{"compound": "YRh2P2", "space_group": "P4/nmm", "method": "HSE06", "remark": "doubtful: it includes the strain energy of another functional's geometry", "formation energy [eV per atom]": -1.33}
{"compound": "MnSnPb", "space_group": "Ima2", "method": "PET-OMat-S (machine-learned potential)", "formation energy [eV per atom]": 0.12}